Within DFT-HSE06, Cu vacancy in Cu2MgSiSe3S in Cm is found to have a (0/-1) thermodynamic transition level above the valence band edge of 0.14 eV and a (0/-1) thermodynamic transition level below the conduction band edge of 2.08 eV.